Within r2SCAN, L12 VCo3 is found to have a max. atomic moment of 1.13 μ_B, a magnetisation μ0M of 0.50 T and a spin polarization ratio at the Fermi energy (absolute value) of 93 %. Within r2SCAN+U, ZnNi4O5 in R-3m is found to have a max. atomic moment of 1.67 μ_B, a magnetisation μ0M of 0.00 T and a lowest energy among non-FM spin configurations, referenced to FM of -83.6 meV per magnetic atom. Bi2CuFeO6 in R3 was studied in r2SCAN+U, where its max. atomic moment equals 3.77 μ_B, its magnetisation μ0M equals 0.29 T and its lowest energy among non-FM spin configurations, referenced to FM equals -198 meV per magnetic atom. Na2V3O7 in P-31c was studied in r2SCAN+U (remark: the magnetic order is undecided), where its max. atomic moment equals 0.73 μ_B, its magnetisation μ0M equals 0.22 T and its lowest energy among non-FM spin configurations, referenced to FM equals 0.0 meV per magnetic atom.